First-principles data

crystal  space group  method  remark  E_form [eV per atom]
MnFe2Pd3Ni3  #155  r2SCAN meta-GGA  -  -0.1
Hf3Te2Se4  Pm  r2SCAN+D3(BJ)  -  -1.4
Ag4Al  #87  r2SCAN meta-GGA  -  0.0
Hf6CN  P-31c  HSE06 hybrid DFT  -  -0.7
ordered LaZnSi0.5Ge0.5  #20  HSE06 hybrid DFT  -  -0.7
Sr3Ca3Sn10  C2  SCAN+rVV10  doubtful: it includes the strain energy of another functional's geometry  -0.6
Li3VO4  P2/c  DFT-LDA  doubtful: it includes the strain energy of another functional's geometry  -2.7
PbCdOCl2  #14  BEEF-vdW  doubtful: it includes the strain energy of another functional's geometry  -1.3
Mg4Pd5Cu  P4/mmm  r2SCAN meta-GGA  -  -0.6
YCu4Al2  #139  DFT (PBEsol)  -  -0.4
AsPN2F4  #8  rVV10  -  -1.3
YNpSb2  #123  MS1  -  -0.6